First-principles data

Crystal, System, Theory, Remark, Segregation energy from the fifth atomic layer to the third atomic layer (negative if favourable) [eV]
"GaN(0001) 2×2 (N adatoms, H-covered)", "neutral Mg atom on Ga's site, 1.05 nm² cell", HSE06-D3(BJ)//r²SCAN+rVV10, r2SCAN+rVV10 missed its lab check; the polar slab has an unscreened field, -0.54
4H-SiC(000-1) with an adlayer of H, "neutral O atom on C's site, 0.98 nm² cell", RPBE//r²SCAN+rVV10, r2SCAN+rVV10 missed its lab check; includes a rearrangement of the surface, 0.13